DFT results

With HSE06+BSE, we obtain for KAg2AlF6 in Fm-3m a binding energy of the lowest zero-momentum exciton of 2.696 eV. With G0W0+BSE, we obtain for InNaGeO4 in I-4 a binding energy of the lowest zero-momentum exciton of 0.815 eV, an energy of the lowest optically active exciton of 4.719 eV and a 589 nm refractive index with excitonic contributions included of 1.724. With HSE06+BSE, we obtain for HP1-SiS2 (uniaxial [010] strain of +1.6%) a binding energy of the lowest zero-momentum exciton of 0.734 eV and a 589 nm refractive index with excitonic contributions included of 2.316. Calculations on Mo2BaK2O8 in R-3m with G0W0+BSE yield a binding energy of the lowest zero-momentum exciton of 2.698 eV, an energy of the lowest optically active exciton of 4.569 eV and a 589 nm refractive index with excitonic contributions included of 1.772. Calculations on palmierite-type Nb2Ba3O8 in R-3m with HSE06+BSE yield a binding energy of the lowest zero-momentum exciton of 1.218 eV, an energy of the lowest optically active exciton of 5.087 eV and a 589 nm refractive index with excitonic contributions included of 1.994. With HSE06+BSE, we obtain for BeLi2SnS4 in I-4 a binding energy of the lowest zero-momentum exciton of 0.364 eV, an energy of the lowest optically active exciton of 3.292 eV and a 589 nm refractive index with excitonic contributions included of 2.420. Calculations on SrLiNaSiO4 in I-4 (-1% (001) biaxial strain) with G0W0+BSE yield a binding energy of the lowest zero-momentum exciton of 0.763 eV, an energy of the lowest optically active exciton of 6.693 eV and a 589 nm refractive index with excitonic contributions included of 1.747. Calculations on Ca2SrF6 in P-31m (-0.8% (0001) biaxial strain) with HSE06+BSE yield a binding energy of the lowest zero-momentum exciton of 1.601 eV, an energy of the lowest optically active exciton of 7.291 eV and a 589 nm refractive index with excitonic contributions included of 1.488. Calculations on VTl3O4 in Imm2 with HSE06+BSE yield a binding energy of the lowest zero-momentum exciton of 0.501 eV, an energy of the lowest optically active exciton of 2.956 eV and a 589 nm refractive index with excitonic contributions included of 2.687. Experimentally, Al2CaO4 (P21/c) has a refractive index of 1.643 (at 589 nm). With HSE06+BSE, we obtain for Al2CaO4 in P2_1/m a binding energy of the lowest zero-momentum exciton of 0.938 eV and a 589 nm refractive index with excitonic contributions included of 1.786. With HSE06+BSE, we obtain for SeF6 in Im-3m (external pressure of 8 GPa) a binding energy of the lowest zero-momentum exciton of 3.517 eV, an energy of the lowest optically active exciton of 4.984 eV and a 589 nm refractive index with excitonic contributions included of 1.523. Calculations on TaZrScO6 in P4_2nm with HSE06+BSE yield a binding energy of the lowest zero-momentum exciton of 0.459 eV and a 589 nm refractive index with excitonic contributions included of 2.284.